Simulation summary

## the gas-phase ligand exchange TaF5 + SiH3N(CH3)2 → Ta(N(CH3)2)F4 + SiH3F
ωB97M-V//ωB97X-D3(BJ) results
remark: not checked against measurements; the saddle lies below the separated products
activation enthalpy ΔH‡ at 298 K for the singlet pathway from isolated reactants: -31.3 kJ/mol

## scandium trialuminide (Pm-3m, #221), Ti substituting for Al (Ti_Al), rich limits from the elemental reference phases or the onset of spontaneous vacancy formation, neglecting secondary compound phases
PBEsol on r2SCAN geometries results
remark: not checked against measurements
solution energy of Ti under Al-rich conditions, relative to bulk Ti: 0.75 eV
solution energy of Ti under Sc-rich conditions, relative to bulk Ti: 0.12 eV

## one Cl atom replacing one O atom in amorphous In-Ga-Zn oxide (In:Ga:Zn atomic ratio 5:1:3), where the host O had bonds of 1.99 Å to Zn and 2.05 and 2.09 Å to In, Fermi level at the bottom of the conduction band, with respect to 1/2 Cl2 and 1/2 O2
HISS results
remark: a learned potential made the glass; not checked against measurements; one site in one model
formation energy in charge state +1: 1.39 eV

## 4H-SiC(0001), with one OH on each top Si atom, etch step (*C)3Si(OH) + HF(g) → (*C)3SiF + H2O(g) (HF replacing OH), 0.98 nm² cell
transition-state theory on HSE06-D3(BJ)//r2SCAN+rVV10 with a CCSD(T) cluster correction results
remark: r2SCAN+rVV10 missed its lab check on barriers; on the hexagonally stacked one of this polytype's two terraces
base-10 logarithm of the reaction rate in s⁻¹ per unoccupied site, starting from the gaseous reactant at 1 Torr and 25 °C: -20.5
base-10 logarithm of the reaction rate in s⁻¹ per unoccupied site, starting from the gaseous reactant at 1 Torr and 250 °C: -10.9
base-10 logarithm of the reaction rate in s⁻¹ per unoccupied site, starting from the gaseous reactant at 1 Torr and 600 °C: -5.8
common logarithm of the rate coefficient in s⁻¹ for crossing the barrier from the adsorbed state at 25 °C: -16.4
common logarithm of the rate coefficient in s⁻¹ for crossing the barrier from the adsorbed state at 250 °C: -4.2
common logarithm of the rate coefficient in s⁻¹ for crossing the barrier from the adsorbed state at 600 °C: 2.3

## Ru(Me-amd) adsorbed on Ru(0001), Me-amd: N,N'-dimethylacetamidinate
RPBE//rev-vdW-DF2 results
remark: the same calculation in rev-vdW-DF2 missed its lab check
formation energy w.r.t. Ru(s) + CH4(g) + NH3(g) + H2(g): 6.34 eV

## β-silicon nitride, P substituting for N (P_N), charge -1, spin 1/2, on the N site with 3 Si at a mean 1.74 Å, about C1 symmetry, nucleus: Si with 4 N at 1.71 to 1.73 Å, 4.77 Å from the atom with the most spin
r2SCAN on HSE06 geometries results
remark: this charge is never the stable one; the isotropic part lacks core polarization
isotropic hyperfine constant a(²⁹Si): -77.1 MHz
²⁹Si dipolar hyperfine coupling T (A∥ = a_iso + 2T): -3.52 MHz

## vacancy-compensated Ca-substituted B1-GaN (dopant cation fraction 12.5%, 4.17% of N sites empty), zero pressure, one Ga42Ca6N46 SQS
LDA results
remark: the same calculation in HSE06 missed its lab check
calculated band gap (counting any defect levels): 1.2 eV

## otherwise H-covered Si(001)-2×1, band of the wag of BH2 bonded to Ge and Si (mixed with the bend of SiH bonded to B and two Si; the higher in wavenumber of 2 such; one mode per cell) at the reacting site after the step BH3(g) → BH2* + H* (at the two atoms of one dimer (bare Si and bare Ge)), 2.4 nm² cell
PBEsol results
remark: the product may have lower forms
harmonic frequency: 727 1/cm

## amorphous SiO2 with 4.1×10¹⁴ OH/cm², reaction [C5H9O2]* + HfCl4 → Cl* + [C5H9O2]HfCl3 at a full inhibitor layer of pivalic acid (bound by tBuCOOH + OH* → C5H9O2* + H2O; 2.8 per nm²), surface cell area 1.45 nm²
r2SCAN+rVV10 results
remark: one patch of a glass that a learned potential made; the slab has a lower form
reacting Hf-O distance at the transition state: 3.72 angstrom
reacting Cl-Si distance at the transition state: 2.73 angstrom
reacting Hf-Cl distance at the transition state: 2.48 angstrom
reacting O-Si distance at the transition state: 1.74 angstrom

## amorphous indium-zinc oxide (5:1 In:Zn), 12 Zn atoms, quenched sample no. 2, free of defects
r2SCAN with semicore states results
remark: such values missed their lab check; a learned potential made the glass
average absolute nuclear quadrupole coupling constant C_Q of ⁶⁷Zn across all sites: 20.0 MHz
mean abs(C_Q) of ⁶⁷Zn (8 sites, Zn–O CN = 4): 20.4 MHz
mean abs(C_Q) of ⁶⁷Zn (4 sites, Zn–O CN = 5): 19.1 MHz

## amorphous phase of In-Ga-Zn-O with 1:3:6 cation stoichiometry, Ga atom (bonded to 4 O; 2.44 Å from the defect) at interstitial H (charge -1; as a hydroxyl; nearest metals Ga at 2.4 Å, Zn at 2.5 Å, Zn at 2.6 Å, Zn at 2.7 Å and Ga at 2.9 Å)
r2SCAN results
remark: not checked against measurements; a learned potential made the glass; metals trap two of the electrons, and in HSE06 such forms are almost never as stable as charge +1; includes a lasting rearrangement of the glass; without the cell's charged background, about 0.2 eV higher per unit of positive charge; with the core hole its sign may differ
Ga 1s XPS binding energy shift (initial-state approximation) referenced to the mean of all Ga sites in the defect-free film: -0.17 eV
defect-induced initial-state shift in the Ga 1s binding energy of the same atom: 0.01 eV

## wet-etch step in which aqueous OH⁻ breaks the Si-H bond of the silicon model cluster SiH(SiH3)2-H, 1 M etchant, 6 more waters treated explicitly, associative channel
ωB97M-V/SMD//B3LYP-D4 results
remark: this method missed its lab check; the change with temperature is unreliable
Gibbs free energy barrier at 80 °C (largest rise from the reactants or any preceding minimum): 78.5 kJ/mol
log10 of the reaction rate per bond in 1/s from the Eyring equation at 80 °C with 1 M etchant: 1.3

## HfF4 surface with (100) orientation, ligand transfer F* + Hhfac → hfac* + HF, which hands hfac to a top Hf atom (originally bonded to 6 F), 1.52 nm² supercell
r2SCAN+rVV10 results
ZPE correction to Ea (from the adsorbed state): -0.09 eV
ZPE correction to ETS (referenced to separated reactants): -0.07 eV
ΔZPE_ads (before reaction): 0.02 eV
zero-point correction to ΔEr, non-interacting reactants to non-interacting products: -0.09 eV

## gaseous MoCp(OH)2⁻, triplet, anion of: (cyclopentadienyl)dihydroxomolybdenum
ωB97M-V//ωB97X-D3(BJ) results
triplet-to-singlet electronic energy change: 0.17 eV

## amorphous HfO2 with 6.7×10¹⁴ OH/cm², inhibitor layer of diethyl sulfide (bound by Et2S → Et2S*), 0.8 molecules per nm² in a 1.19 nm² surface cell
r2SCAN+rVV10 results
remark: one patch of a glass that a learned potential made; this layer may not form
highest occupied level of the slab relative to vacuum: -5.41 eV
lowest unoccupied state of the slab, referenced to vacuum: -1.10 eV

## Si substituting for Co at the coincidence interface of Si-terminated CoSi2(111) with N-terminated WC-type TaN(0001), one antisite atom per 0.86 nm², 7:12 coincidence of surface cells, 10.9° rotation, TaN strained by -2.2% and -2.2%
r2SCAN results
remark: this method missed its lab check; an idealized interface, with no sites tried inside the TaN; a lower structure may exist; the clean interface may be only metastable; the conductor would break within itself first; the fracture surfaces are metastable
Rice–Wang change in the work of separation per antisite atom on the CoSi2 fracture surface (negative if embrittling): -0.43 eV
change in the work of separation per unit area, antisite atom on the CoSi2 fracture surface: -0.08 J/m2

## second transition state in the aqueous cleavage of the B-N bond of B(OH)2-NHB(NH2)2 (a cluster model of boron nitride) by acid hydrolysis with H3O⁺, 3 further explicit waters, etchant at 1 mol/L, associative path; at this point: H transfer
B3LYP-D4/C-PCM results
B–N distance to the leaving group: 1.625 angstrom
absolute value of the imaginary frequency: 304 1/cm

## the reaction W(CO)2* → W(CO)* + CO* on Si-terminated tetragonal WSi2(112)
rev-vdW-DF2 results
remark: this method missed its lab check
activation barrier relative to the adsorbed reactant: 1.37 eV

## polar orthorhombic (Pca21) ZrO2 with Sr on 3.12% of the cation sites and compensating vacancies on 1.56% of the O sites, -2% biaxially strained (111) film, disorder represented by a single Zr31SrO63 SQS, concerted polarization flip via Pbcm as the oxygens pass between cations from one side of their plane to the other
PBEsol results
remark: not checked against measurements
polarization switching barrier: 117.9 meV per formula unit
energy difference between the reversed and initial states at fixed dopant positions: -1.2 meV per formula unit
spontaneous polarisation along c, taken as half the switched charge: 62.7 μC cm⁻²

## the reaction CHNH2* → CHNH* + H* on Ru/Si-terminated CsCl-type RuSi(110)
optB88-vdW//rev-vdW-DF2 results
remark: not checked against measurements
reaction energy relative to isolated adsorbed species, without coadsorbate interactions: 0.15 eV

## polar orthorhombic (Pca21) HfO2 with Y on 6.25% of the cation sites and compensating vacancies on 1.56% of the O sites, (111)-oriented film at -2% biaxial strain, single Hf30Y2O63 special quasirandom structure
PBEsol results
remark: not checked against measurements
one third of the trace of the static dielectric tensor at fixed strain: 21.3
ε⊥ (static, normal to the film plane, fixed strain): 22.4
⟨ε∞⟩: 5.08
low-frequency dielectric constant along [100], the long axis, at constant strain: 18.9
b-axis static k value at fixed strain: 22.8
εc at fixed strain (static, polar axis): 22.3

## ZrO2:Ba (3.12 cat%) in the monoclinic P21/c phase with compensating V_O on 1.56% of sites, in-plane cell vectors of the polar phase's (111) plane scaled by +1% biaxial strain, own orientation of lowest energy, one special quasi-random Zr31BaO63 cell
r2SCAN+rVV10 results
effective coordination number of Ba: 6.4
mean bond distance of Ba to its bonded neighbours: 2.585 angstrom
effective coordination number of Zr: 6.6
mean bond distance of Zr to its bonded neighbours: 2.133 angstrom
effective coordination number of O: 3.3
mean bond distance of O to its bonded neighbours: 2.130 angstrom

## adsorbate-free W (110) facet, Cl atom (in ClSi; bonded to Si) of reacted SiCl4 (split into ClSi (on W) and 3 × Cl (on W)), surface concentration Γ = 0.88 nm⁻²
RPBE ΔSCF on r2SCAN+rVV10 geometries results
remark: not checked against measurements; other products may be lower
Cl 2p3/2 binding energy shift relative to Cl bonded to Si in gas-phase SiCl4 (work function of the adsorbate-free surface added): -2.76 eV

## polar orthorhombic (Pca21) HfO2 with Te on 12.5% of the cation sites, zero pressure, one Hf28Te4O64 SQS
r2SCAN+rVV10 results
density: 10.033 g/cm³
effective frequency of the polar phonons: 283 1/cm

## polar orthorhombic Pca2₁ Hf0.5Zr0.5O2 with La on an Hf site paired with a vacant O site at the 180° domain wall on (010), wall migration path with O inside its original cation tetrahedron, cation layers stacked alternately along c, same tetragonal pattern and aligned polar layers across the wall, defect (q = +1) on nonpolar parent sites (0, 0, 0) and (0.25, -0.25, 0.25), O site of coordination number 3, one defect for every 53 Å² of wall
PBEsol on r2SCAN+rVV10 geometries results
remark: not checked against measurements
barrier to domain-wall motion in the defect-free reference, same wall area: 0.127 eV

## gas-phase addition Mo((CH3)3CN)2(N(CH3)2)2 + NH3 → Mo((CH3)3CNH)((CH3)3CN)(N(CH3)2)2(NH2)
transition-state theory with Eckart tunneling on PW6B95-D3(BJ)//ωB97X-D3(BJ) results
remark: not checked against measurements; may be far slower at low pressure
log10(k∞/cm³ molecule⁻¹ s⁻¹) at 100 °C: -29.5
log10(k∞/cm³ molecule⁻¹ s⁻¹) at 200 °C: -26.5
log10(k∞/cm³ molecule⁻¹ s⁻¹) at 300 °C: -24.5
log10(k∞/cm³ molecule⁻¹ s⁻¹) at 400 °C: -22.9

## free-standing (110) slab of tetragonal (P42/nmc) ZrO2 with 6 cation layers, indexed in a 3.6 × 3.6 × 5.2 Å basis, double-sided NH3 adsorption, 2 per side per 26 Å² cell
PBEsol on r2SCAN+rVV10 geometries results
remark: not checked against measurements; it may have no barrier to the lower form; sensitive to the arrangement of H; only metastable
magnitude of the vacuum potential step across the slab: 0.01 eV

## clean GaN(10-10), gain peak (mostly the N-H stretch of NH bonded to three Ga) in the infrared difference spectrum (after less before, reacting groups only, field normal to the surface, 20 cm-1 line width) of the step H2O(g) → OH* + H* (at two bonded surface atoms (bare Ga and bare N)), 1.3 nm² surface cell
r2SCAN+rVV10 results
remark: not checked against measurements; the product may have lower forms
IR intensity increase ΔI per cell, as one line of the same peak height: 4.7 km/mol

## clean Ge0.875Sn0.125(001)-(2×1) surface, pseudomorphically strained to Ge (−1.9% strain), reaction SiH2Cl2(g) → SiHCl2* + H* (dissociative adsorption) at the two atoms of one dimer (bare Ge and bare Ge), 2.56 nm² supercell
r2SCAN+rVV10 results
remark: one random arrangement of the alloy
TS distance between the Si and Ge atoms that become bonded: 2.66 angstrom
TS distance between the H and Ge atoms that become bonded: 1.72 angstrom
R(Si-H) in the transition-state geometry, bond broken: 1.69 angstrom
lower bound on the imaginary vibrational wavenumber of the transition state: 101 1/cm

## pyridine adsorbed on bare rutile TiO2(110), molecular adsorption, coverage 0.87 nm⁻²
ωB97M-V//r2SCAN+rVV10 results
remark: depends on the slab's thickness
adsorption energy, defined as E(adsorbate/surface) − E(surface) − E(free adsorbate): -1.57 eV

## gas-phase reaction Cd(OtBu)2 → Cd(OtBu) + OtBu
PBE0-D3(BJ) results
initial-state Cd-O bond length for the ligand that is lost: 1.966 angstrom
Σ(Wiberg-Mayer bond orders) to the leaving ligand: 0.48
relaxed force constant of the cleaved bond, before cleavage: 278 N/m
Σq_Bader over the atoms of the leaving ligand, reactant state: -0.58 e
electronic bond dissociation energy without fragment relaxation: 292 kJ/mol

## amorphous Al2O3 with 7.2 OH per nm², MoCl5 adsorbed on a full inhibitor layer of hexanethiol (bound by HexSH + OH* → C6H13S* + H2O; 4.5 per nm²), less one molecule per cell,, 1.11 nm² cell, gas at 10 Pa
transition-state theory on rev-vdW-DF2//r2SCAN+rVV10 results
remark: not checked against measurements; one patch of a glass that a learned potential made; the slab has a lower form; with estimated vibrations
log10 of the fractional coverage of physisorbed or chemisorbed intact molecules in equilibrium with the gas at 400 °C, not counting reactions: -8.2